Calculated properties

Crystal & Symmetry & Case & Functional & Result \\
\hline
ordered Mg$_{0.2}$Cd$_{0.8}$S$_{0.6}$Te$_{0.3}$Se$_{0.1}$ & Pm & - & PBEsol+D3(BJ) & calculated VBM–CBM gap 0.35 eV \\
Ba1 Ga6 Ni4 & P-6m2 & neutral Ba-on-Ga antisite defect (11-fold site), 33-atom supercell & DFT-r2SCAN & D(E) averaged from about 0.4 eV below to about 0.4 eV above E$_{F}$ 0.405 states/eV per atom \\